Ni_Se defect in a free-standing 2H-MoSe₂ monolayer by rev-vdW-DF2 → most stable charge with Fermi level in mid gap 0.00 e